DFT results

4H-SiC [P63mc], vacancy of C, 4H polytype, charge +1, spin 1/2, on the quasi-cubic site of C, about Cs symmetry by PBEsol on HSE06 geometries => sum of C atomic spin populations 0.30 electrons, sum of Si atomic spin populations 0.70 electrons